First-principles data

According to HSE06 ΔSCF on r2SCAN geometries, an Al$_{Sc}$-v$_{O}$ pair in cubic Sc$_2$O$_3$ (charge 0, on the Sc site with 6 O at 2.12 Å, atom: Sc with 5 O at 2.07 to 2.15 Å, 2.1 Å from the defect) (remark: such values missed their lab check, which had only other elements) has a Sc 2p core-level shift relative to the same site in the perfect crystal of -1.41 eV and a ΔE$_B$(Sc 2p) relative to the perfect-crystal Sc site average of -1.44 eV.